Computed values

crystal & case & method & remark & E$_{seg}$ relative to a substitutional site in bulk Cu (negative if bound) [eV] \\
\hline
Nb at the Σ3 (112)[1-10] symmetric tilt grain boundary in fcc Cu & substituting on the most compressed Cu site, one solute atom per 0.63 nm² & r2SCAN & this method missed its lab check & 0.39 \\